With PBEsol, we obtain for a (112̄0)-oriented surface of SiC (silicon carbide) (P3m1) (film thickness 7.7 Å) an average nearest-neighbor distance ⟨d_NN⟩ of 1.728 angstrom, a film thickness (nucleus to nucleus) of 6.388 angstrom and a minimum atomic pair distance r_min of 1.358 angstrom.